Calculated properties

Q: What does ωB97M-V/SMD//B3LYP-D4 with no outer waters give for the aqueous conversion of [Hf(C6H4O2)2(OH)2]²⁻ (distorted octahedral, singlet, ligand bound by 4 phenolic O) to [Hf(C6H4O2)(C6H5O2)(OH)3]²⁻ (octahedral, singlet, ligand bound by 3 phenolic O, protonated at phenolic O) (balanced by liquid water; ligand, in any protonation state: catecholate) (remark: not checked against measurements)?
A: The standard Gibbs free energy change at 25 °C is 17.4 kJ mol⁻¹.

Q: What does transition-state theory on PBEsol with r2SCAN+rVV10's prefactor give for a single Mn adatom at a close-packed step of Pt(100) (remark: the same calculation in r2SCAN+rVV10 missed its lab check on barriers; the prefactor is assumed, and may be tenfold off)?
A: The push-out rate per path for descending the step at 25 °C is 0.0011 s⁻¹, the push-out rate per path for descending the step at 100 °C is 1.5 s⁻¹, the push-out rate per path for descending the step at 250 °C is 5400 s⁻¹ and the push-out rate per path for descending the step at 400 °C is 510000 s⁻¹.

Q: What does a mean-field microkinetic model on rev-vdW-DF2 (worse than guessing on published processes) give for thermal ALD of Ir on Ir(211) from Ir(CH2CHCH2)3, then HCOOH (doses: 10 Pa for 2 s then 100 Pa for 10 s, with 5 s purges) (remark: this model missed its lab check; every site acts as a step edge in the model; the precursor already loosens a ligand as it lands; the model has no sink for the precursor's carbon, so any that stays limits growth; by-products leave only because the model's crowding weakens their binding; unlimited, CVD-like growth from an endless supply of gas, with solid C favoured; not yet steady)?
A: The net growth per cycle of iridium at a deposition temperature of 100 °C is 45 atoms/nm².

Q: What does r2SCAN+rVV10 give for a surface Zr atom (bonded to 6 O, and to S of the adsorbate; 1.3 Å below the adsorbate-free surface's top heavy atom) beside intact adsorbed BuSH on OH-terminated m-ZrO$_2$(-111) (4.5 bridging OH nm⁻²) (coverage 0.75 per nm²) (remark: at best metastable, as a reacted form is lower; a bond of the surface opens)?
A: The shortest Zr-O bond distance is 2.04 angstrom, the largest bond length d(Zr–O) is 2.23 angstrom and the Zr–S bond length to the adsorbate is 2.83 angstrom.